DFT results

Formula	System	Method	Remark	Result
otherwise H-covered Si(111)	reaction Cl* + H* → HCl(g) (recombinative desorption) at two neighbouring top atoms (Si-Cl and Si-H), 1.15 nm² cell	r2SCAN+rVV10	the saddle may be that of another motion	zero-point correction to the activation barrier -0.05 eV
stepped H-terminated 4H-SiC(0001) surface with bilayer-high steps	reaction SiCl2(g) + H* → SiHCl2* (insertion in a surface bond) at a surface C atom at a step's edge, cell cross-section 2.62 nm² parallel to the surface	r2SCAN+rVV10	-	zero-point correction to the activation barrier (from the adsorbed state) -0.09 eV; zero-point correction to the transition-state energy (relative to the separated reactants) -0.07 eV; zero-point correction to the adsorption energy before reaction 0.02 eV; zero-point correction to the reaction energy (from the separated reactants to the product) 0.02 eV
adsorbate-free Cu(111)	etch step HF(g) → F (on 3 Cu) + H (on 3 Cu) (HF breaking its H-F bond), simulation cell with a 0.88 nm² cross-section parallel to the surface	r2SCAN+rVV10	-	zero-point correction to the activation barrier (from the adsorbed state) -0.14 eV; zero-point correction to the transition-state energy (relative to the separated reactants) -0.13 eV; zero-point correction to the adsorption energy before reaction 0.01 eV; zero-point correction to the reaction energy (from the separated reactants to the product) -0.03 eV
silylated alpha-cristobalite SiO₂ (101) surface, 2.4 O-SiMe3 and 2.4 OH per square nanometer	etch step (*O)Si(CH3)3 + HF(g) + NH3(g) → (*O)SiF(CH3)2 + CH4(g) + NH3(g) (HF replacing CH3, with NH3 as the proton's relay), simulation cell with a 1.63 nm² cross-section parallel to the surface	r2SCAN+rVV10	-	zero-point correction to the activation barrier (from the adsorbed state) -0.04 eV; zero-point correction to the transition-state energy (relative to the separated reactants) 0.14 eV; zero-point correction to the co-adsorption energy of both molecules before reaction 0.18 eV; zero-point correction to the reaction energy (from the separated reactants to the separated products) 0.02 eV
hydroxylated α-Al2O3(0001), with 15.3 bridging OH per nm²	reaction O-H* + SiH(NMe2)3 → O-SiH(NMe2)2* + HNMe2 (first ligand exchange), 1.37 nm² cell	r2SCAN+rVV10	a more strongly bound state lies off this path	zero-point correction to the activation barrier (from the adsorbed state) 0.02 eV; zero-point correction to the adsorption energy before reaction 0.03 eV
bare m-HfO₂(001) surface	etch step *HfF2 + HF(g) → *HfF2-F + H (on 1 O) (HF splitting its H-F bond; once the site has reacted with 2 HF), simulation cell with a 1.06 nm² cross-section parallel to the surface	r2SCAN+rVV10	the saddle covers only a later part of the step; the saddle may be that of another motion; the surface is metastable, as it has a lower form	zero-point correction to the activation barrier (from the adsorbed state) 0.03 eV; zero-point correction to the transition-state energy (relative to the separated reactants) 0.09 eV
Si0.5Ge0.5(100)-(2×1), with one Cl on each dimer atom	etch step (*Ge)GeCl3 → *GeCl + GeCl2(g) (GeCl2 leaving; once the site has reacted with 2 Cl2), at a site where one Ge atom starts bonded to Cl at 2.17, Cl at 2.17, Cl at 2.18, Ge at 2.57 Å, 1.22 nm² cell	r2SCAN+rVV10	includes the strain of a crowded layer; one random arrangement of the alloy	zero-point correction to the activation barrier -0.03 eV; zero-point correction to the reaction energy (to the separated products) -0.05 eV
NiAl(110) surface carrying 4.3 Br atoms per nm² on its terrace	etch step *AlBr + *Br → AlBr2(g) (the Al is an adatom, and takes Br from the terrace), simulation cell with a 0.92 nm² cross-section parallel to the surface	r2SCAN+rVV10	-	zero-point correction to the activation barrier -0.01 eV
otherwise clean GaN(10-10), strained by +3.0% in its plane	reaction NH3(g) + CH3* → NH2* + CH4(g) (exchange with a surface group; the molecule's H atom bonds to the surface group's C atom, and the rest of the molecule stays on the surface) at a surface Ga atom, a neighbouring N bears H, 1.40 nm² cell	r2SCAN+rVV10	-	zero-point correction to the activation barrier (from the adsorbed state) -0.16 eV; zero-point correction to the transition-state energy (relative to the separated reactants) -0.03 eV; zero-point correction to the adsorption energy before reaction 0.13 eV; zero-point correction to the reaction energy (from the separated reactants to the separated products) 0.00 eV
hydrogen-passivated Ge(100)-2×1 surface with one hydrogen atom on each dimer atom	etch step (*Ge)2(*GeH)GeH + HBr(g) → (*Ge)2GeHBr + *GeH2 (HBr breaking the Ge-Ge dimer bond), computational cell spanning 1.28 nm² in the surface plane	r2SCAN+rVV10	-	zero-point correction to the activation barrier (from the adsorbed state) -0.05 eV; zero-point correction to the transition-state energy (relative to the separated reactants) -0.03 eV; zero-point correction to the adsorption energy before reaction 0.02 eV; zero-point correction to the reaction energy (from the separated reactants to the product) 0.06 eV
non-crystalline Si₃N₄ with surface concentrations [NH₂] = 4.3 nm⁻² and [NH] = 4.3 nm⁻²	etch step (*N)2(*NH)Si(NH2) + HF(g) → (*N)2(*NH)SiF + NH3(g) (HF replacing NH2), reaction site: Si, initial bonds to N: 1.71, 1.71, 1.81 and 1.85 Å, bond broken: 1.71 Å, cell area: 1.16 nm²	r2SCAN+rVV10	one patch of a glass that a learned potential made; one site of one small amorphous model; other bonds change too; the surface is metastable, as it has a lower form	zero-point correction to the activation barrier (from an intermediate) -0.09 eV; zero-point correction to the transition-state energy (relative to the separated reactants) 0.13 eV
clean (110) surface of Mo	reaction H2O → OH* + H* (dissociative adsorption), cell cross-section 1.12 nm² parallel to the surface	r2SCAN+rVV10	-	zero-point correction to the activation barrier (from the adsorbed state) -0.19 eV; zero-point correction to the transition-state energy (relative to the separated reactants) -0.11 eV; zero-point correction to the adsorption energy before reaction 0.08 eV; zero-point correction to the reaction energy (from the separated reactants to the product) -0.04 eV